Computed values

Task: estimate the harmonic transition-state theory on RPBE//rev-vdW-DF2 result for the reaction MoO(OH)Cl2* → MoOCl2* + OH* on Si-terminated Mo3Si(110).
Answer: log10 of the forward rate constant in s⁻¹ at 200 °C 9.8, log10 of the forward rate constant in s⁻¹ at 300 °C 10.4, log10 of the forward rate constant in s⁻¹ at 400 °C 10.8 and base-10 logarithm of the per-site reverse rate constant in s⁻¹ at 300 °C and unit coverages 7.2

Q: What does r2SCAN+rVV10 give for a surface N atom (bonded to 3 Al, and to Al of the adsorbate; 1.7 Å below the adsorbate-free surface's top heavy atom) beside the adsorbed product of the step N-AlEt2* + NH3 → N-AlEt(NH2)* + C2H6 (earlier: AlEt3 monomer binds at N-H and loses Et as C2H6) on AlN(101̄0) with one NH₂ on each surface Al atom and one H on each surface N atom (surface concentration Γ = 1.08 nm⁻²) (remark: the product may have lower forms)?
A: The smallest bond length d(N–Al) is 1.88 Å, the distance from N to its farthest bonded Al neighbor is 1.90 Å and the distance from surface N to the bonded Al atom of the adsorbate is 1.93 Å.

Q: What does B2GP-PLYP-D3(BJ)//ωB97X-D3(BJ) give for electron-impact ion-pair formation from gas-phase GeF₂(NH₂) giving GeF(NH₂)⁺ and F⁻ (remark: not checked against measurements)?
A: The 0 K thermochemical threshold energy is 9.40 eV.

Q: What does RPBE//rev-vdW-DF2 give for the elementary step *PF → *F + *P on the Si-terminated (111) surface of NiSi₂ (remark: not checked against measurements)?
A: The reaction energy E_rxn, non-interacting separate adsorbates is -1.86 eV.

Task: estimate the ωB97M-V/SMD//B3LYP-D4 result for cleavage by OH⁻ in water of the Si–N bond of a corner SiF-NH unit in the silicon nitride cage cluster Si₄(NH)₆ with its remaining corners capped by H (microsolvated by 3 extra waters, 1 mol/L etchant, associative route) (remark: this method missed its lab check).
Answer: Gibbs free energy of association of the separated reactants into the reactant complex at 25 °C 32.6 kJ/mol, ΔG of TS1 for Si-O bond formation at 25 °C with respect to the separate reactants 51.0 kJ/mol, Gibbs free energy of the first intermediate (adduct) relative to the separated reactants at 25 °C -12.7 kJ/mol, G(TS2) − G(separated reactants) for H transfer at 25 °C 5.4 kJ/mol, second-intermediate free energy referenced to the free reactants (adduct, 25 °C) -6.8 kJ/mol and Gibbs free energy change from the isolated reactants to transition state 3 (silicon–nitrogen bond scission) at 25 °C -4.9 kJ/mol

Task: estimate the r2SCAN+rVV10 result for Si-doped tetragonal HfO₂ (P42/nmc) with 18.8% of the cation sites substituted (zero pressure, one Hf₂₆Si₆O₆₄ SQS) (remark: the tetragonal cell is distorted, and is tetragonal only on average).
Answer: average Bader charge of Si 3.31 e, average Bader charge of Hf 2.73 e and average Bader charge of O -1.42 e

Q: What does DFT-PBEsol give for Cl substituting for Al at the metastable form of the coincidence interface of Al3Sc(111) with N-terminated wurtzite AlN(000-1) (A = 1.16 nm² per solute, coincidence lattice of 4:13 surface meshes, azimuthal rotation 13.9°, AlN strained by 3.2% and 3.2%) (remark: the same calculation in r2SCAN missed its lab check; an idealized interface, with no sites tried inside the AlN; the clean interface may be only metastable; the fracture surfaces are metastable; the conductor would break within itself first; includes a transfer of charge that parted faces wouldn't have)?
A: The ΔW_sep per solute atom (Rice-Wang), solute on the AlN fracture surface, negative for embrittlement is 0.08 eV.

Q: What does r2SCAN + spin-orbit coupling give for Heusler Ni₂VAl (remark: not checked against measurements; the lattice has imaginary phonons at 295 K in one or more functionals)?
A: The S_F, summed over both spins is 27.4 Å⁻², the average carrier speed at the Fermi level is 2.86 ×10⁵ m/s and the DOS at E_F is 0.739 states/(eV atom).

Task: estimate the RPBE + transition-state theory with r2SCAN vibrations result for V_Al-V_Mo divacancy in Al₈Mo₃ in C2/m, no. 12 (lattice parameter β = 101 deg) (remark: the same calculation in r2SCAN missed its lab check on diffusion in compounds; a lower path may exist; uses lower magnetic states in which it wasn't relaxed).
Answer: log10(D_defect,b / cm² s⁻¹) at 300 °C -26.7

Q: What does DD-r2SCAN give for a substitutional mercury impurity at the indium site (Hg_{In}) in bixbyite indium(III) oxide in Ia3̄, no. 206 (ground-state structure at each charge state q) (remark: not checked against measurements)?
A: The relaxation volume ΔV_rel of the +1 charge state, Fermi energy at the valence band edge is 3.5 Å3, the relaxation volume at charge +1, Fermi level at the bottom of the conduction band is 9.2 Å3, the lower bound over defect orientations of the formation energy change per unit tensile biaxial strain in the (001) plane, charge +1, Fermi level at VBM is -63 meV/%, the upper bound over defect orientations of the formation energy change per unit tensile biaxial strain in the (001) plane, charge +1, Fermi level at VBM is -25 meV/%, the minimum ∂E_form/∂ε over orientations, uniaxial tension along [110] with lateral relaxation, charge state +1, Fermi level at E_v is -79 meV/% and the upper limit over orientations of the formation energy vs. tensile strain slope, uniaxial stress along [110], charge +1, Fermi energy at the valence band edge is 61 meV/%.

Q: What does scalar-relativistic r2SCAN give for an isolated system of one neutral magnesium atom and one neutral argon atom (lowest state found, referenced to the free atoms) (remark: not checked against measurements)?
A: The interaction energy at a separation of 0.9 Å is 94.56 eV, the interaction energy at a separation of 1 Å is 67.78 eV, the interaction energy at a separation of 1.1 Å is 48.44 eV, the interaction energy at a separation of 1.2 Å is 33.97 eV, the interaction energy at a separation of 1.3 Å is 23.48 eV and the interaction energy at a separation of 1.4 Å is 16.14 eV.

Task: estimate the CCSD(T)//PBE0-D3(BJ) result for the gas-phase reaction BH2Me → BH + CH4 (remark: not checked against measurements).
Answer: ΔH(298 K) of reaction 331.2 kJ/mol

Q: What does harmonic free energies on r2SCAN+rVV10//rev-vdW-DF2 give for an adsorbed layer of hydrogen atoms on ScSi(010) (Sc/Si-terminated, unit cell with c < a < b) (slab cell with a surface area of 1.16 nm²) (remark: not checked against measurements; rough, and ignores reactions)?
A: The steady coverage at thermodynamic equilibrium under 10 Pa H₂ at 200 °C is 0.0 per nm², the steady coverage at thermodynamic equilibrium under 10 Pa H₂ at 300 °C is 0.0 per nm² and the steady coverage at thermodynamic equilibrium under 10 Pa H₂ at 400 °C is 0.0 per nm².

Q: What does ωB97M-V//ωB97X-D3(BJ) give for gaseous SiF(OH) (name: fluoro(hydroxo)silicon)?
A: The Si 3s character of the orbital vacated on vertical ionization is 51 %, the Si 3p character of the orbital vacated on vertical ionization is 25 %, the F 2p character of the orbital vacated on vertical ionization is 10 %, the O 2p character of the orbital vacated on vertical ionization is 7 % and the r.m.s. radius of the orbital that loses an electron on vertical ionisation is 1.5 Å.

Task: estimate the DD-PBE0 result for nitrogen substituting for oxygen in amorphous gallium zinc oxide with Ga:Zn = 2:1 (in place of an O atom that had three Ga nearest neighbors at 1.86, 1.92 and 2.02 Å) (remark: a learned potential made the glass; not checked against measurements, and a related check on crystals missed; a single hole may be bound too weakly; one site in one model; includes a lasting rearrangement of the glass).
Answer: effective electron–electron correlation energy U 0.23 eV

Task: estimate the DFT-r2SCAN result for an O atom (bonded to 2 In, 1 Ga and 1 Zn; 3.25 Å from the defect) at an O vacancy holding two H (charge +2; as one H on metal and a hydroxyl; the missing O was bonded to 2 In and 1 Ga; nearest metals Ga at 1.8 Å, In at 2.1 Å, In at 3.0 Å, Ga at 3.7 Å and Ga at 3.7 Å) in amorphous InGaZnO₄ (remark: not checked against measurements; a learned potential made the glass; without the cell's charged background, about 0.2 eV higher per unit of positive charge; with the core hole its sign may differ).
Answer: initial-state oxygen 1s core-electron binding energy minus its mean value in the film without defects 0.15 eV and change in the atom's initial-state O 1s binding energy on introducing the defect -0.01 eV

Q: What does PBEsol on r2SCAN+rVV10 geometries give for TiO₂ (rutile) ((101) film at 0% biaxial strain, space group P42/mnm, the ideal rutile cell's axes) (remark: this method missed its lab check)?
A: The clamped-ion permittivity ε_∞,a is 7.40, the ε_∞ along b is 7.40 and the cc component of the high-frequency dielectric tensor ε_∞ is 8.86.

Task: estimate the ωB97M-V/SMD//B3LYP-D4 result for the second transition state in the aqueous cleavage of the B-N bond of B(OH)2-NHSiH3 (a cluster model of SiBN) by H3PO4 (3 further explicit waters, etchant at 1 mol/L, associative path; at this point: B-N breaks).
Answer: Wiberg index of the scissile B–N bond to the leaving group 0.18, IAO atomic charge at the B centre 0.92 e and IAO-derived partial atomic charge on the N being displaced -0.97 e

Task: estimate the PBE0-D3(BJ)//ωB97X-D3(BJ) result for electron-impact ion-pair formation from gas-phase RuF₂Cl₂ giving RuF₂Cl⁺ and Cl⁻ (remark: not checked against measurements; a ground state's spin is unsure).
Answer: 0 K thermochemical threshold energy 8.86 eV

Task: estimate the DFT-r2SCAN result for Nᵢ diffusion in 4H-silicon carbide (path: the lowest for long-range travel within one plane, charge -1) (remark: a rival form or path lies close; not checked against measurements).
Answer: lowest eigenvalue of the saddle-point elastic dipole tensor relative to the orientation-averaged ground state (positive for lattice expansion) -11.3 eV, middle principal value of the elastic dipole difference between the transition state and the orientational average of the ground state, positive for expansion 2.6 eV and highest principal value of the activation elastic dipole tensor (saddle point minus orientation-averaged ground state, positive for expansion) 14.7 eV

Q: What does r2SCAN+rVV10 give for the reaction Mo(NMe2)4 → C8H23MoN4* + H* (by C-H scission; Mo(NMe2)4 = tetrakis(dimethylamido)molybdenum) at a full inhibitor layer of butanethiol (bound by BuSH → C4H9* + S* + ½ H2; 2.7 per nm²) on bare W(110) (1.48 nm² cell)?
A: The Bader net atomic charge of the reacting W at the saddle point is 0.31 e, the Bader net atomic charge of the reacting C at the saddle point is 0.54 e and the Bader net atomic charge of the reacting H at the saddle point is -0.29 e.

Q: What does r2SCAN+rVV10 give for 2D NbOBr₂ (monolayer, NbOI₂ prototype) (biaxial strain ε = +1%, relaxation started from a polar configuration) (remark: not checked against measurements)?
A: The valence band maximum relative to the vacuum above (at X) is -5.936 eV and the E_C(Y) − E_vac,top is -4.794 eV.

Q: What does a collision-limit estimate on r2SCAN-D4//PBE0-D3(BJ) give for the gas-phase reaction Al(allyl)Cl2 → AlCl2 + allyl (remark: not checked against measurements)?
A: The log10 of the upper-bound first-order rate constant (s⁻¹) in the high-pressure limit at 200 °C is -9.1, the log10 of the upper-bound first-order rate constant (s⁻¹) in the high-pressure limit at 300 °C is -4.3 and the log10 of the upper-bound first-order rate constant (s⁻¹) in the high-pressure limit at 400 °C is -0.9.

Task: estimate the harmonic transition-state theory on RPBE//rev-vdW-DF2 result for SiHN(CH₃)₂(ads) → SiN(CH₃)₂(ads) + H(ads) on Si-terminated tetragonal MoSi₂(112) (remark: the surface itself rearranges; a lower path, on which other bonds change too, may exist; the barrier may be too low, as DFT didn't follow the whole path).
Answer: log10 of the forward rate constant in s⁻¹ at 200 °C 7.4, log10 of the forward rate constant in s⁻¹ at 300 °C 8.6 and log10 of the forward rate constant in s⁻¹ at 400 °C 9.4

Q: What does ωB97X-D3(BJ) give for gaseous CHBrI (name: bromoiodomethyl radical)?
A: The zero-point energy correction is 0.386 eV.

Task: estimate the CCSD(T)//PBE0-D3(BJ) result for the gas-phase reaction CH3CH(CH3)NCH2 → CH3CHNCH2 + CH3 (remark: not checked against measurements).
Answer: enthalpy change for the reaction at 298 K 316.9 kJ/mol

Q: What does rev-vdW-DF2 give for the reaction CHCO* → CHC* + O* on Rh(111) precovered with 6.0 O per nm² (1.01 nm² cell) (remark: not checked against measurements)?
A: The reaction energy E_rxn, non-interacting separate adsorbates is 1.04 eV.

Task: estimate the ωB97M-V//ωB97X-D3(BJ) result for gaseous MoSCl⁻ (quintet, anion of: chlorosulfidomolybdenum).
Answer: quintet-to-triplet electronic energy change 0.16 eV

Q: What does B2GP-PLYP-D3(BJ)//ωB97X-D3(BJ) give for the gas-phase ion-pair formation e⁻ + Hf(SiH3)4 → Hf(SiH3)3⁺ (rearranged) + SiH3⁻ + e⁻ (remark: not checked against measurements)?
A: The 0 K thermochemical threshold energy is 7.96 eV.

Task: estimate the transition-state theory on rev-vdW-DF2//r2SCAN+rVV10 result for the reaction Mo(cht)(CO)3 → Mo(cht)(CO)2* + CO* (Mo(cht)(CO)3 = tricarbonyl(cycloheptatriene)molybdenum) on bare C54-TiSi2(001) (1.57 nm² cell, gas at 10 Pa) (remark: this method missed its lab check on sticking probabilities; a lower, reacted state exists; a structure isn't fully relaxed; includes a rearrangement of the surface; its electronic state is in doubt; other bonds change too; the adsorbed molecule has a nearly broken bond; the slab has a lower form).
Answer: Arrhenius activation energy of the reaction from the adsorbed state at 250 °C 0.27 eV, log10 of the rate constant from the adsorbed state in s⁻¹ at 250 °C 10.8 and log10 of the forward rate per site in s⁻¹ at 250 °C, ignoring the reverse reaction 4.1

Task: estimate the ωB97M-V/C-PCM//B3LYP-D4 with no outer waters result for the aqueous equilibrium [Hf(OH)4(H2O)2] + C10H16N2O8 ⇌ [Hf(C10H12N2O8)(H2O)2] + 4 H2O (ligand, in any protonation state: ethylenediaminetetraacetate) (remark: not checked against measurements, and ωB97M-V/SMD's mean absolute error on binding constants is 8.1 log units).
Answer: log K value for the reaction at 25 °C 40.2

Task: estimate the r2SCAN + one-dimensional multiphonon theory with HSE06 coupling result for Ru on Ga's site in wurtzite GaN in P63mc (net spin 0 μB at charge +1 and 1 μB at charge 0) (remark: other routes probably dominate; such values missed their lab check badly, and real capture can be far faster).
Answer: direct MPE electron capture cross section at room temperature (initial charge +1) 3.2e-16 cm² and direct multiphonon hole capture cross-section at room temperature, charge state 0 3.6e-22 cm²